{"formula": "In3Ga8Sn", "sg": "P3m1", "xc": "r2SCAN meta-GGA", "CIELAB lightness L*": 97, "CIELAB red-green coordinate a*": 0.00, "b* (CIELAB color)": 0.00, "CIELAB chroma": 0.00}